crystal & space group & system & method & result \\
\hline
orthorhombic Al$_{6}$Rh$_{5}$Ru & Cmmm & - & WC & density of states within about 0.4 eV of the Fermi level 0.179 states/eV per atom \\
monoclinic HfMo$_{2}$S$_{8}$Sn & P2/m & at 4 GPa & rev-vdW-DF2 & density of states within about 0.4 eV of the Fermi level 0.314 states/eV per atom \\
orthorhombic RuSiZr & Pnma & - & PBEsol & density of states within about 0.4 eV of the Fermi level 0.549 states/eV per atom \\
Zr6IrBiSb & P-62m & - & r2SCAN & density of states within about 0.4 eV of the Fermi level 0.737 states/eV per atom; energy relative to the P-6 order 0.342 meV/atom \\
monoclinic S$_{4}$Sn$_{3}$TaTe$_{4}$ & Pm & keeping the TaMo$_{3}$S$_{4}$Te$_{4}$ lattice & r2SCAN+D3(BJ) & density of states within about 0.4 eV of the Fermi level 0.401 states/eV per atom \\
tetragonal Ir$_{3}$Mn & I4/mmm & ferromagnetic alignment & r2SCAN & density of states within about 0.4 eV of the Fermi level 0.923 states/eV per atom; spin polarisation near the Fermi level 19.56 %; largest spin moment on one atom 3.369 μB \\
Ta3Si5C8 & P3m1 & - & PBEsol & density of states within about 0.4 eV of the Fermi level 0.307 states/eV per atom \\
monoclinic FeNb$_{2}$S$_{6}$ & Cc & - & LDA & density of states within about 0.4 eV of the Fermi level 0.422 states/eV per atom; spin polarisation near the Fermi level 8.81 %; largest spin moment on one atom 0.788 μB \\
trigonal neptunium trihydride & P-3m1 & +1.2% isotropic strain within the (0001) plane & PBEsol & density of states within about 0.4 eV of the Fermi level 1.125 states/eV per atom; energy relative to the unstrained cell 1.853 meV/atom; mean in-plane stress, positive in tension 2.345 GPa \\
tetragonal BaCu$_{2}$Nb$_{2}$O$_{7}$ & I4/mmm & - & TASK & density of states within about 0.4 eV of the Fermi level 0.585 states/eV per atom \\
Mn2RuSn & F-43m & spins up-down-up-down & WC & density of states within about 0.4 eV of the Fermi level 1.002 states/eV per atom; largest spin moment on one atom 3.378 μB; energy relative to the parallel start -93.97 meV per Mn atom \\
orthorhombic MoReSe$_{8}$W$_{2}$ & Imm2 & +2% isotropic strain within the (010) plane & vdW-DF3-opt1 & density of states within about 0.4 eV of the Fermi level 0.283 states/eV per atom \\